Calculated properties

With HSE06, we obtain for a Ga dangling bond backed by two As atoms and one O atom near the Al2O3 interface with the cation-terminated (001) face of In0.5Ga0.5As (0.5 Å into the In0.5Ga0.5As from interface 2, the lower cation-terminated (001) face of In0.5Ga0.5As against Al2O3, total charge 0, reaction: among the atoms of Ga-H + H′2, a step that breaks In-H and H-H and forms Ga-H, In-O and H-H) (remark: one path at one site in one model; the reactants have a lower arrangement; not checked against measurements) a reaction energy of -0.53 eV.
With HSE06, we obtain for a pair made of a missing Si atom and a Sn-on-Ge substitution in zinc blende Si0.5Ge0.5 (F-43m) (an ordered alloy, charge 0, spin 1, about C3v symmetry, nucleus: Si with 4 Ge at 2.39 to 2.41 Å, 2.4 Å from the atom with the most spin, mean of 6 alike) (remark: the ground state is unsure; probably depends on the cell's size; the isotropic part lacks core polarization) a ²⁹Si isotropic hyperfine coupling constant of -3.50 MHz and a ²⁹Si dipolar hyperfine coupling T (A∥ = a_iso + 2T) of -2.41 MHz.
Calculations on Sc on Ga's site next to interstitial N in wurtzite GaN (P63mc) (charge -1, C1 symmetry) with r²SCAN (remark: the structure may be metastable in r2SCAN) yield a N–N bond length at the defect of 1.451 angstrom and a total magnetic moment (spin contribution) of 0 μB.
Calculations on Ar at an interstitial site in β-MoSi2 with HSE06 (remark: the guest may have taken a host atom's site; this charge state isn't settled) yield an Ar–Si nearest-neighbour bond length for charge -4 of 2.35 angstrom.
Calculations on a free-standing wire, 0.76 nm across and running along [001], of Ni2Si (Pnma) (30 atoms per repeat, as Ni20Si10, 300 K, current along the wire) with r²SCAN (remark: not checked against measurements; magnetic here, unlike the bulk, perhaps spuriously) yield a ballistic conductance of 2.22 G₀, a G_ballistic/A of 0.378 ×10¹⁵ S/m², a ballistic conductance per area normalized to the bulk value of 0.625, a σ/σ_bulk in the constant relaxation time approximation with τ = τ_bulk of 0.310 and a majority-spin fraction of the ballistic conductance of 49 %.
With rev-vdW-DF2, we obtain for splitting of CHCHCO* into co-products C2H2* and CO* on the (100) face of iridium (remark: this method missed its lab check) a transition-state energy relative to the adsorbed reactant of 0.05 eV.
With PBEsol, we obtain for a periodically ordered alloy containing 1 P_Ge per 16 Ge lattice sites in Ge (Fd-3m) (neutral Ge15P cell of symmetry F-43m, in shear on (111) along [11-2], other stresses relaxed) (remark: not checked against measurements; earlier instabilities weren't tested) an ideal shear strength (ISS) taken as the first peak in true stress of 3.93 GPa, an engineering shear strain γm corresponding to the stress maximum of 25.8 % and a relative change in ideal shear strength τ_max vs. the pure host of -17.0 %.
Calculations on a C atom (bonded to 3 H, and to Si of the surface) of intact adsorbed GaMe3 on bare β-Si3N4 (10-10) surface (coverage 0.76 per nm²) with PBEsol ΔSCF on r2SCAN+rVV10 geometries (remark: not checked against measurements; partly dissociated, with a bond stretched by over 18%; at best metastable, as a reacted form is lower; less sure, as electrons probably drifted into a level that the hole pulls down) yield a shift in carbon 1s binding energy from that of carbon bonded to 3 H and Ga in trimethylgallium vapour of 1.86 eV.
With vdW-DF2, we obtain for NH2/F-terminated TiN(111), the F filling every site of the would-be next N layer (coverage 1.08 per nm², intact) (remark: an idealized termination; a bond of the surface opens) a shortest bond from adsorbate N to surface Ti of 2.19 angstrom.
Calculations on *Co(CO)4 decomposition to *Co(CO)3 + *CO over the Si-terminated (111) facet of CoSi2 already covered by 5.4 I adatoms per nm² (1.12 nm² cell) with harmonic transition-state theory on r2SCAN+rVV10//rev-vdW-DF2 (remark: the same calculation in rev-vdW-DF2 missed its lab check on clean surfaces' barriers; the barrier may be too high, as the path starts above the reactants' lowest state; may be too fast, as any rise to the separated fragments isn't counted) yield a log10 kf(200 °C) in s⁻¹ of 8.9, a log10 kf(300 °C) in s⁻¹ of 9.5, a log10 kf(400 °C) in s⁻¹ of 9.9 and a log10 γ (reaction probability per gas-phase collision with the surface, no blocking by the layer, 300 °C) of 0.0.
Calculations on the reaction Al(EtCp)(CH3)2* → Al(EtCp)(CH3)* + CH3* on Al/Ru-terminated RuAl(110) with RPBE//rev-vdW-DF2 (remark: this method puts whole depositions too far uphill; an adsorbate's ring lies on the surface, and has nearly left its metal) yield an energy of reaction with all species adsorbed separately of -0.24 eV.
Calculations on the band of the Mo-N stretch of N bonded to two C and two Mo (mixed with the skeletal bend at N bonded to two C and two Mo; one mode per cell) at the reacting site after the step NMe2* → MeN=CH2* + H* (earlier: NMe2 is adsorbed alone) on clean Mo(110) (1.1 nm² cell) with PBEsol (remark: such values missed their lab check in r2SCAN+rVV10; the product may have lower forms) yield a harmonic normal-mode frequency of 432 1/cm.
Calculations on a Ga atom (bonded to 4 O; 3.51 Å from the defect) at an O vacancy (charge +2; the missing O was bonded to 2 Ga and 2 Zn; nearest metals Ga at 2.2 Å, Ga at 2.4 Å, Zn at 2.5 Å, Zn at 2.8 Å and Ga at 3.4 Å) in gallium zinc oxide (amorphous, 5 Ga per 1 Zn) with HSE06 on r2SCAN geometries (remark: such values missed their lab check; a learned potential made the glass) yield a C_Q(⁷¹Ga) of 27.0 MHz.
With rev-vdW-DF2, we obtain for adsorbed Al(CH3)I2 on the Al/Cu-terminated (001) facet of the η2 phase of CuAl (lattice parameters a > c > b) a shortest Al–Cu bond length between adsorbate and surface of 2.38 angstrom, a shortest I–Al bond length between adsorbate and surface of 2.75 angstrom, an Al–C bond length in the adsorbate of 1.96 angstrom, a C–H bond length in the adsorbate of 1.10 angstrom and an Al–I bond length in the adsorbate of 2.77 angstrom.
Calculations on a pair made of a Ta-on-Zr substitution and a Sr-on-Zr substitution in m-ZrO2 (charge -2, spin 1/2, about C1 symmetry, nucleus: Ta with 7 O at 1.95 to 2.27 Å, part of the defect and with the most spin) with DD-PBE0 on HSE06 geometries (remark: transition-metal guests' couplings missed their lab check; much of the isotropic part may be the PAW potential's error; the PAW potential made test molecules' isotropic parts too large; the orbital term is left out, and may be large; the isotropic part lacks core polarization) yield an isotropic hyperfine interaction parameter for tantalum-181 of -490 MHz.
Calculations on a Zr atom (bonded to 6 O at 2.02 to 2.33 Å; 2.3 Å from the defect's centre; 1.5 Å into the orthorhombic Hf0.5Zr0.5O2 from the interface) at an O vacancy (charge 0; 0.4 Å into the orthorhombic Hf0.5Zr0.5O2 from the interface) in a stack of layer of (100)-oriented o-Hf0.5Zr0.5O2 with an amorphous SiO2 underlayer with HSE06 (remark: one small model of the interface; the alloy is an ordered stand-in) yield an IAO partial charge on Zr in the ground state of 1.54 e.
Calculations on Ti2AlN (P63/mmc) (MAX-phase structure, in tension along [0001], other stresses relaxed) with r²SCAN (remark: not checked against measurements) yield a critical engineering strain εc at peak tensile stress of 20 %.
With HSE06 on r2SCAN+rVV10 geometries, we obtain for tetragonal P42/nmc HfO2 co-doped with La on 3.12% of cation sites and H on 1.56% of anion sites (stress-free, one quasi-random Hf31LaO63H cell) (remark: not checked against measurements) a computed energy gap (counting any defect levels) of 6.0 eV.
Calculations on the band of the rock of CH3 bonded to Si (the highest in wavenumber of 3 such; 3 modes per cell) at the reacting site before the step O-SiMe3* + SiH(NMe2)3 → O-SiH(NMe2)2* + SiMe3(NMe2) (earlier: SiMe3(NMe2) binds at O-H and loses NMe2 as HNMe2) on hydroxylated (101) face of α-cristobalite SiO2 with 4.9 OH nm⁻² present as single silanols (1.6 nm² cell) with PBEsol (remark: such values missed their lab check in r2SCAN+rVV10) yield a harmonic vibrational frequency (intensity-weighted average) of 831 1/cm.
Calculations on an O atom (bonded to 1 In, 1 Ga and 1 Zn at 1.79 to 2.10 Å) in amorphous In-Ga-Zn oxide (In:Ga:Zn = 1:3:6) (defect-free, quenched sample 7) with r²SCAN (remark: such values missed their lab check; a learned potential made the glass) yield an electric quadrupole coupling constant C_Q of the O-17 nucleus of 4.91 MHz and an electric-field-gradient (EFG) asymmetry η of 0.28.
Calculations on the gas-phase protonolysis TS for WH2(O)Cl2 + H2 → WH3(O)Cl + HCl (singlet path) with ωB97X-V yield a distance between the H and Cl atoms of the bond being made of 1.50 angstrom and a BO_Mayer(H–Cl) of the forming bond of 0.51.
With r²SCAN, we obtain for tetragonal (P42/nmc) ZrO2 with uncompensated O vacancies on 1.56% of the O sites (clamped to the polar phase's (111) plane at +2% biaxial strain, in its own lowest orientation, Zr32O63 cell) (remark: the same calculation in r2SCAN+rVV10 missed its lab check; the tetragonal cell has distorted in this method) a relative energy with respect to the ferroelectric Pca2_1 film of 18.0 meV per formula unit.
With HSE06 on r2SCAN geometries, we obtain for a Ga atom (bonded to 4 O at 1.84 to 1.95 Å) in In-Ga-Zn oxide (amorphous, 2:3:1 metal atomic ratio) (defect-free, quenched sample 6) (remark: such values missed their lab check; a learned potential made the glass) a C_Q(⁷¹Ga) of 17.8 MHz.
Calculations on Ta3/Rh(111) (lowest form found, unreacted with the surface) with r2SCAN+rVV10 (remark: this method missed its lab check; the slab's magnetism may be an artefact) yield an energy released per atom when isolated adatoms aggregate into the cluster (positive if exothermic) of -0.28 eV, an adatom detachment energy (one atom, final state an isolated adatom) of -0.43 eV, an E_form per atom (vs. bulk metal) of 0.50 eV and a binding energy per atom relative to free atoms (positive = bound) of 7.80 eV.